DFT (PBE) run on MoRuSe2Te2 (P2/m), at 1 GPa finished: volume = 21.6 Å³/atom